MnTiN2 (Pna2_1) by DFT (r2SCAN) => ρ_calc 4.45 g/cc, E_coh 5.59 eV per atom
Sr3GeO5 (R3m) by r2SCAN+rVV10 => volume 15.2 Å3/atom
CdZn2I5 (C2/m) by r2SCAN+rVV10 => heat of formation -0.60 eV per atom
LaO(NO3) (Pcca), (010) surface by HSE06, with the vacuum from r2SCAN => HSE06 E_vac − E_VBM at the most stable surface 9.18 eV, E_vac − E_C (HSE06) 4.42 eV
CaCdHf2O6 (R3) by DFT (r2SCAN) => incompressibility 176 GPa
Y5Pt7Se2 (I4/mmm) by DFT (r2SCAN) => weighted surface energy of the Wulff shape 0.72 J m⁻², Wulff area ratio A_{hkl}/A_total for the dominant form 63 %, equilibrium crystal shape (ECS) flatness 3.35, crystal elongation from the Wulff construction 1, sphericity of the equilibrium crystal shape 0.71, formation energy of a 5 nm nanoparticle -1.282 eV per atom
Sc7Co12Ni5 (P-43m) by DFT (r2SCAN) => net magnetic moment μ 0.63 μB per atom
Ge5As (R-3m) by a learned potential, on a structure that the potential relaxed and DFT didn't => V_MLIP (MLIP-relaxed geometry, not DFT-relaxed) 22.42 Å3/atom, MLFF formation energy E_form of the MLFF-optimised structure without DFT re-optimisation 0.030 eV per atom, ΔE_MLIP vs. competing phases (MLIP-relaxed, not DFT-relaxed) 48 meV atom⁻¹
ScCu3 (Pmmn) by DFT (r2SCAN) => incompressibility 120 GPa
Ta2V3S8 (C2/m) by hybrid DFT (HSE06) => calculated lowest direct bandgap 0.82 eV
MgCoGa (P4/nmm) by DFT (r2SCAN) => ρ_calc 5.69 g/cc, decomposition energy ΔE_d (compound minus competing phases) 173 meV atom⁻¹, E_coh 3.12 eV per atom, Fermi-level density of states 0.40 per eV per atom
Fe3Rh4Al (Im-3m) by DFT (r2SCAN) => ρ_calc 9.42 g/cc, E_coh 5.39 eV per atom, Fermi-level density of states 0.582 per eV per atom
TmV17B36 (Cmmm), (011) surface by DFT (r2SCAN) => surface formation energy 2.12 J m⁻²
TlCuThSeS2 (Cmcm) by hybrid DFT (HSE06) => calculated bandgap 2.73 eV
Ag2SiTe2Se (Cmc2_1) by r2SCAN+rVV10 => heat of formation -0.12 eV per atom
Cs2Hf2O5 (C2/m) by DFT (r2SCAN) => heat of formation -3.03 eV per atom